Calculated properties

When RhPdSb₄ (P2₁/c, #14) is calculated with r2SCAN meta-GGA, the R at λ = 450 nm is 58 %, the R at λ = 550 nm is 61 %, the R at λ = 633 nm is 59 % and the R at λ = 650 nm is 59 %. We ran r2SCAN meta-GGA on Y₂AuZn₁₆ (R3m, #160) and found that its R at λ = 450 nm is 63 %, its R at λ = 550 nm is 58 %, its R at λ = 633 nm is 55 % and its R at λ = 650 nm is 56 %.